A (001)-oriented surface of Ru3Ga4 [C2/m] (thickness t = 9.6 Å) was studied in r²SCAN, where its electronic density of states near the Fermi level (within about 0.2 eV) equals 0.796 states/eV per atom. Within LDA, a (110)-oriented surface of DyLaCdZn [F-43m] (thickness t = 5.2 Å) is found to have an electronic density of states near the Fermi level (within about 0.2 eV) of 3.256 states/eV per atom, a spin polarisation near the Fermi level of -61.05 % and a largest atomic spin magnetic moment of 4.512 Bohr magnetons. A (010)-oriented surface of BaAu2PbO4 [C2/m] (thickness t = 5.7 Å) was studied in GGA-PBE, where its electronic density of states near the Fermi level (within about 0.2 eV) equals 0.601 states/eV per atom. Hf2Au [I4/mmm] was studied in WC, where its electronic density of states near the Fermi level (within about 0.2 eV) equals 0.364 states/eV per atom and its average electron speed at the Fermi level equals 4.940 10⁵ m/s.